crystal & space group & case & functional & ionization potential [eV] \\
\hline
(0 1 0)-oriented KNaPdS2 surface & Cmc21 & 22.0 Å film & r2SCAN meta-GGA & 3.71 \\